Computed values

tetragonal BeCdSnO4 (I-4, No. 82) by hybrid DFT (HSE06) → average electron effective mass 0.31 mₑ
monoclinic Ag2NiPbO4 (P2/m, No. 10) by BEEF-vdW (remark: not the ground state) → calculated electronic band gap 0.0 eV
triclinic CrV2S4 (P-1, No. 2) by BEEF-vdW → D(E) averaged from about 0.4 eV below to about 0.4 eV above EF 0.544 states/eV per atom, largest atomic spin magnetic moment 2.381 μB
rhombohedral barium titanium oxide by DFT (r2SCAN) → length of lattice vector a 5.677 Å, c-axis length 6.980 Å, theoretical density 5.962 g cm⁻³, average nearest-neighbor distance ⟨dNN⟩ 2.068 Å [observed: a = 5.656, c = 6.951 Å (rhombohedral, hexagonal axes); BaTiO3 (tetragonal, P4mm): density = 6000 kg/m³]
RbMg4Sb3 (P4/mmm), +0.5% uniaxial strain along [001] by SevenNet-0 (machine-learned potential) → strain energy per atom 0.045 meV atom⁻¹, axial stress under uniaxial loading (tensile positive) 0.093 GPa
trigonal Zr4S2Se5Te (P3m1, No. 156), under biaxial strain of -1.5% in the (0001) plane, other dimensions fixed by r²SCAN+D3(BJ) → D(E) averaged from about 0.4 eV below to about 0.4 eV above EF 0.178 states/eV per atom, strain energy per atom 5.039 meV atom⁻¹, ⟨σ∥⟩ (tension positive) -2.067 GPa
tetragonal ZrTi2N3 (I4/mmm, No. 139), -2.25% strain applied along the [110] axis by DFT (r2SCAN) → cell volume per atom 10 Å³ per atom
monoclinic TiPd2Ag4 (C2/m, No. 12) by PET-MAD-S 1.6 (machine-learned potential) → lowest zone-centre optic mode frequency (negative when imaginary) 89.88 cm^-1
orthorhombic FePd6Ni2 (Fmmm, No. 69), ε_biax = +1.2% in the (001) plane by EAM (force field) → cell volume per atom 14 Å³ per atom
C8H9FN2O3 (P-1) by rVV10 (remark: doubtful) → average electron effective mass 3.89 mₑ
rhombohedral WAl5 (R32, No. 155), ε_biax = -2% in the (10-10) plane by EAM (force field) → cell volume per atom 17 Å³ per atom
orthorhombic BaBiCuTe3 (Cmcm, No. 63) by DFT (r2SCAN) → calculated direct band gap 1.028 eV
Tl2PdF3Br (Amm2), +2.25% shear strain between [001] and [100] by PBEsol+DMFT → largest local d moment surviving at long times in the paramagnet 0.018 μB, largest unscreened (instantaneous) d-shell local moment 0.772 μB
trigonal Mo2ZrS4Te2 (P-3m1, No. 164) by r²SCAN+rVV10 → cell volume per atom 22 Å³ per atom
orthorhombic molybdenum disilicide (MoSi2) (Pnma, No. 62) by LAK (remark: doubtful: it includes the strain energy of another functional's geometry) → heat of formation -0.4 eV atom⁻¹ [observed: MoSi2 (tetragonal, I4/mmm): formation enthalpy = -131.5 kJ/mol]
rhombohedral Sc4PtNi2Al (R-3m, No. 166), ε_biax = -1.5% in the (0001) plane by hybrid DFT (HSE06) → calculated electronic band gap 0.0 eV
tetragonal calcium tellurate (CaTeO4) (I41/a, No. 88) by SevenNet-l3i5 (machine-learned potential) (remark: without LO-TO splitting) → top zone-centre optical mode 719 cm^-1
cubic HfMnRhCo (F-43m, No. 216) by DFT (PBEsol) → calculated electronic band gap 0.0 eV
GaB2NAs2 (P3m1) by DFT (PBEsol) → heat of formation -0.2 eV atom⁻¹
B2 PdAl (Pm-3m, No. 221), ε_biax = +0.8% in the (001) plane by LAK → D(E) averaged from about 0.2 eV below to about 0.2 eV above EF 0.310 states/eV per atom, mean Fermi velocity ⟨vF⟩ 10.80 10⁵ m/s
triclinic Be2AlGaSi2P6 (P1, No. 1) by DFT (PBEsol) (remark: doubtful) → average electron effective mass 0.33 mₑ
triclinic C28H24N2O4Se4 (P-1, No. 2) by DD-r²SCANH → calculated direct band gap 2.642 eV
hexagonal Zr6MnSn2 (P-62m, No. 189), 8 GPa by DFT (r2SCAN) → cell volume per atom 20 Å³ per atom
orthorhombic NiPSiO (Pmc21, No. 26), constrained to the MnPSiO lattice by hybrid DFT (HSE06) → calculated electronic band gap 0.0 eV